First-principles data

Within r2SCAN0, Hf2TiO6 (Immm) (at 8 GPa) is found to have a calculated band gap of 4.41 eV.
Sn1 Zn5 (R32) (at a pressure of 10 GPa) was studied in GGA-PBE, where its volume per atom equals 16.0 Å^3/atom.